DFT results

| Crystal | Symmetry | Case | Theory | Remark | Result |
|---|---|---|---|---|---|
| Cu2WS2Se2 | Cmm2 | 2D form, 1 layer | DFT-HSE06 | doubtful | electron affinity 4.0 eV |
| RuCoGeSi | P21 | (100) surface, 13.9 Å film | DFT-PBEsol | - | work function 4.5 eV |